crystal & space group & system & method & remark & ⁶⁹Ga isotropic hyperfine coupling [MHz] & axial hyperfine coupling constant b of ⁶⁹Ga (with A∥ = a + 2b) [MHz] \\
\hline
wurtzite GaN & P63mc & B on Ga's site next to interstitial N, charge +1, spin 1, about Cs symmetry, nucleus: Ga with 4 N at 1.93 to 1.96 Å, 4.27 Å from the atom with the most spin, mean of 2 alike & PBEsol on HSE06 geometries & the isotropic part lacks core polarization & 26.6 & 2.45 \\
β-Ga$_{2}$O$_{3}$ & - & Ge$_{Ga}$–V$_{Ga}$ complex, charge -1, spin 1/2, on the Ga site with 4 O at a mean 1.84 Å and the Ga site with 4 O at a mean 1.84 Å, about Cs symmetry, nucleus: Ga with 4 O at 1.83 to 1.87 Å, 4.14 Å from the atom with the most spin, mean of 2 alike & r2SCAN on HSE06 geometries & this charge is never the stable one; the isotropic part lacks core polarization; in a test radical the isotropic part was over 25% off the all-electron value & -10.5 & 0.86 \\
zinc-blende GaAs & F-43m & Ga on As's site, charge -1, spin 1/2, about C3v symmetry, nucleus: Ga with 3 As at 2.45 to 2.46 Å and 1 Ga at 2.55 Å, 2.55 Å from the atom with the most spin & DD-PBE0 on HSE06 geometries & the isotropic part lacks core polarization & 461 & 59.4 \\
ZnGaInO$_{4}$ & P2/m, No. 10 & Mn$_{Ga}$, Ga and Zn ordered in rows, charge +2, spin 1, about Cs symmetry, nucleus: Ga with 5 O at 1.85 to 2.09 Å, 3.35 Å from the atom with the most spin, mean of 2 alike & DD-PBE0 on HSE06 geometries & the isotropic part lacks core polarization & 12.8 & 0.54 \\
GaP & - & V$_{Ga}$, charge 0, spin 3/2, about Td symmetry, nucleus: Ga with 4 P at 2.36 to 2.37 Å, 5.98 Å from the atom with the most spin, mean of 12 alike & DD-PBE0 on HSE06 geometries & the isotropic part lacks core polarization & 1.99 & 0.70 \\